compound	system	method	remark	result
amorphous HfO2 with 6.7 F per nm²	C atom (bonded to H and 2 C; one of 3 alike) of intact adsorbed pyridine, coverage 0.84 per nm²	r2SCAN ΔSCF on r2SCAN+rVV10 geometries	its lab check passed, but had no case like this; one small patch, and a learned potential made the glass; the surface is metastable, as it has a lower form	BE(C 1s) relative to E_vac of the surface prior to adsorption (single-line experimental calibration) 290.90 eV
NiSi(010) surface step CNH2(ad) → CNH(ad) + H(ad) (Ni/Si-terminated, cell edges b < a < c)	-	optB88-vdW//rev-vdW-DF2	not checked against measurements	ΔEr (each adsorbed species calculated separately) 0.10 eV